Calculated properties

## atomic O adsorbed on TiN(111), with a full layer of O in the places of the next N, and H on one O in three, 1.08/nm² coverage
r2SCAN+rVV10 results
remark: an idealized termination; a bond of the surface opens
minimum O-Ti distance between adsorbate O and surface Ti: 1.82 Å

## CO on unpassivated C54-TiSi2(001), adsorbed without dissociation, 0.64/nm²
rev-vdW-DF2 results
remark: the thin slab distorts; the surface is metastable, as it has a lower form
minimum O-Ti distance between adsorbate O and surface Ti: 1.97 Å

## atomic O on adsorbate-free rutile TiO2(110), 0.87/nm² coverage
r2SCAN+rVV10 results
minimum O-Ti distance between adsorbate O and surface Ti: 2.10 Å
minimum O_ads–O_surf bond length: 1.46 Å